Calculated properties

At the r2SCAN meta-GGA level, H_i in a-In-Ga-Zn-O (In:Ga:Zn = 3:1:2) (averaged over O sites with 3 In + 1 Ga neighbours) (remark: a learned potential made the glass; not checked against measurements) shows a relative site energy versus the average O site (q = +1) of 0.16 eV.

At the B3LYP-D4/C-PCM level, the first transition state in the aqueous cleavage of the Si-Si bond of SiH2(OH)-Si(OH)3 (a cluster model of silicon) by F⁻ (3 further explicit waters, etchant at 1 mol/L, associative path; at this point: Si-F forms) (remark: the vibrations don't confirm a saddle) shows a Si–Si(leaving group) distance of 2.365 angstrom, an imaginary-mode frequency ν<sub>i</sub> (magnitude) of 30 1/cm, a bond-forming Si–F distance of 3.210 angstrom and a ∠(forming bond, bond to LG) of 87 degrees.

At the scalar-relativistic MP2 level, a two-atom system of uncharged N and Au in free space (lowest electronic state found, relative to the separated-atom limit) (remark: not checked against measurements) shows an interaction potential at an internuclear distance of 0.5 Å of 858.5 eV, an interaction potential at an internuclear distance of 0.6 Å of 473.0 eV, an interaction potential at an internuclear distance of 0.7 Å of 265.1 eV, an interaction potential at an internuclear distance of 0.8 Å of 152.3 eV, an interaction potential at an internuclear distance of 0.9 Å of 89.32 eV and an interaction potential at an internuclear distance of 1 Å of 52.65 eV.

At the HSE06 ΔSCF level, an O atom (bonded to 1 Si at 1.67 Å and 2 In at 2.09 to 2.24 Å; 2.7 Å from the defect's centre; 0.3 Å into the amorphous SiO2 from the interface) at an O vacancy with added 2 F (charge 0; 1.3 Å into the amorphous InGaZnO4 from the interface) in a stack of a-SiO<sub>2</sub>/a-InGaZnO<sub>4</sub> stack (remark: atoms' shifts narrowly missed their lab check; one small model of the interface; includes this model's interface dipole) shows an oxygen 1s binding energy minus its average over the interior of the amorphous InGaZnO<sub>4</sub> lacking the defect of 1.63 eV.